RhCo (space group P-3m1), (10-10) surface, 11.3 Å film by hybrid DFT (HSE06) -> electronic DOS in a window of about ±0.2 eV centered on the Fermi energy 0.497 states/eV per atom, near-E$_{F}$ spin polarization -25.60 %, maximum atom-resolved spin moment 2.315 Bohr magnetons
ordered AlAs$_{0.5}$Sb$_{0.5}$ (space group R$\bar{3}$m), (010) surface, t$_{film}$ = 7.6 Å by hybrid DFT (HSE06) -> electronic DOS in a window of about ±0.2 eV centered on the Fermi energy 0.362 states/eV per atom
Mg4ZnIn5 (space group P4/mmm), (101) surface, 6.3 Å film by DFT (PBEsol) (remark: doubtful) -> electronic DOS in a window of about ±0.2 eV centered on the Fermi energy 0.362 states/eV per atom
BaCu2Al (space group R-3m), (10-10) surface, 7.4 Å film by DFT (PBEsol) (remark: doubtful) -> electronic DOS in a window of about ±0.2 eV centered on the Fermi energy 0.550 states/eV per atom
Ti4MoN4 (space group I4/m), (101) surface, 10.7 Å film by DFT (PBEsol) -> electronic DOS in a window of about ±0.2 eV centered on the Fermi energy 0.571 states/eV per atom
Pd1 Sb1 Sr1 (space group P$\bar{6}$m2), (11$\bar{2}$0) surface, t$_{film}$ = 4.5 Å by HISS+SOC -> electronic DOS in a window of about ±0.2 eV centered on the Fermi energy 0.553 states/eV per atom
Ir2CoZn (space group R3m), (11-20) surface, 4.0 Å film by hybrid DFT (HSE06) -> electronic DOS in a window of about ±0.2 eV centered on the Fermi energy 0.282 states/eV per atom, near-E$_{F}$ spin polarization -27.75 %, maximum atom-resolved spin moment 2.341 Bohr magnetons
Al5 Ba1 Zn2 (space group Immm), (100) surface, t$_{film}$ = 6.3 Å by GAM (remark: doubtful) -> electronic DOS in a window of about ±0.2 eV centered on the Fermi energy 0.440 states/eV per atom
Ag1 Ga1 Zn1 (space group P3m1), (11$\bar{2}$0) surface, t$_{film}$ = 7.3 Å by r2SCAN+D3(BJ)-ATM -> electronic DOS in a window of about ±0.2 eV centered on the Fermi energy 0.378 states/eV per atom
Au4 Bi1 Pd5 (space group P4/mmm) by r2SCAN+SOC -> electronic DOS in a window of about ±0.2 eV centered on the Fermi energy 0.419 states/eV per atom
Co1 V8 (space group I4/mmm), (110) surface, t$_{film}$ = 6.2 Å by DFT (r2SCAN) -> electronic DOS in a window of about ±0.2 eV centered on the Fermi energy 1.326 states/eV per atom
Ti$_{2}$ZnN MAX phase, (10$\bar{1}$0) surface, t$_{film}$ = 12.9 Å by GAM -> electronic DOS in a window of about ±0.2 eV centered on the Fermi energy 0.689 states/eV per atom
Ga5 Mo1 Sc2 (space group I4mm) by r2SCAN+SOC -> electronic DOS in a window of about ±0.2 eV centered on the Fermi energy 0.413 states/eV per atom
MgHfIr2 (space group Fm-3m) by DFT (PBEsol) -> electronic DOS in a window of about ±0.2 eV centered on the Fermi energy 0.094 states/eV per atom
C6 Nb1 Zr5 (space group C2/m), (010) surface, t$_{film}$ = 4.9 Å by DFT (PBEsol) -> electronic DOS in a window of about ±0.2 eV centered on the Fermi energy 0.477 states/eV per atom
LaYAgCu (space group P4mm), (110) surface, 10.0 Å film by r2SCAN+SOC -> electronic DOS in a window of about ±0.2 eV centered on the Fermi energy 0.871 states/eV per atom
Ge2 Rh3 Zr1 (space group P6$_{3}$/mmc), (10$\bar{1}$0) surface, t$_{film}$ = 7.3 Å by DFT (PBEsol) -> electronic DOS in a window of about ±0.2 eV centered on the Fermi energy 0.678 states/eV per atom
Co1 Ir5 Rh4 (space group P4/mmm), (110) surface, t$_{film}$ = 7.6 Å by hybrid DFT (HSE06) -> electronic DOS in a window of about ±0.2 eV centered on the Fermi energy 0.650 states/eV per atom, near-E$_{F}$ spin polarization -12.97 %, maximum atom-resolved spin moment 2.369 Bohr magnetons
Au4 In2 Sb1 Sn1 (space group I4/mmm) by r2SCAN+D3(BJ)+SOC (remark: doubtful) -> electronic DOS in a window of about ±0.2 eV centered on the Fermi energy 0.320 states/eV per atom
Sb1 Zr1 (space group Cmcm), (010) surface, t$_{film}$ = 5.2 Å by hybrid DFT (HSE06) -> electronic DOS in a window of about ±0.2 eV centered on the Fermi energy 0.600 states/eV per atom
Cu1 Sb2 U1 (space group P4/nmm), (100) surface, t$_{film}$ = 8.6 Å by v2-sregTM -> electronic DOS in a window of about ±0.2 eV centered on the Fermi energy 0.733 states/eV per atom, near-E$_{F}$ spin polarization 46.18 %, maximum atom-resolved spin moment 2.517 Bohr magnetons
LuZnSn2, (100) film, about 8 Å thick by DFT (PBEsol) (remark: doubtful) -> electronic DOS in a window of about ±0.2 eV centered on the Fermi energy 0.621 states/eV per atom
Ti3Al7 (space group C2/m) by DFT (PBEsol) -> electronic DOS in a window of about ±0.2 eV centered on the Fermi energy 0.479 states/eV per atom
Ga4 Pd1 Rh2 Y1 (space group R$\bar{3}$m), (11$\bar{2}$0) surface, t$_{film}$ = 10.5 Å by WC -> electronic DOS in a window of about ±0.2 eV centered on the Fermi energy 0.527 states/eV per atom